## a shorted capacitor of wurtzite Al0.67Sc0.33N (0001) between Ti-ended TiN(111) electrodes, 8 cation planes thick, ordered alloy with zigzag chains of the rarer cation, rock-salt TiN strained to fit the film, abrupt single-domain model, polarized from bottom to top, with one added H atom in the layer of cation plane 6 from the bottom, one per 55 Å², neutral cell
r²SCAN+rVV10 results
remark: not checked against measurements; the electrode is strained by up to 5.6%
E_f of the added H vs. H2 at 0 K (uncorrected): 1.20 eV
defect-induced change in total Bader electron population of the bottom electrode's host atoms: 0.16
electrons transferred from defect to top-electrode atoms (Bader): -0.01
Bader charge of the added H: 0.36 e